Simulation summary

* SrRh2O6 (P-31m): r²SCAN magnetic moment 0.00 μB/atom
* CrZr2Se4 (C2/m): r²SCAN magnetic moment 0.00 μB/atom
* Ba3Tc2O7 (I4/mmm): r²SCAN magnetic moment 0.00 μB/atom
* Cs3AmF8 (I4/mmm): r²SCAN magnetic moment 0.33 μB/atom
* K3MnPu2Se6 (C2/m): r²SCAN+rVV10 magnetic moment 1.17 μB/atom
* C7H15B10CoS2 (P-1): r²SCAN+rVV10 magnetic moment 0.03 μB/atom
* Na2InUTe4 (P2/m): r²SCAN+rVV10 magnetic moment 0.00 μB/atom
* Rb2GaNp3O12 (C2/m): r²SCAN+U magnetic moment 0.00 μB/atom
* Gd5Pt2In4 (Pbam): r²SCAN magnetic moment 0.73 μB/atom
* CsPbCrF6 (Imma): r²SCAN+U magnetic moment 0.00 μB/atom
* Am2Pd2Zn (Immm): r²SCAN magnetic moment 2.88 μB/atom
* BaSr6Bi3Fe3O16 (I4mm): r²SCAN+U magnetic moment 0.00 μB/atom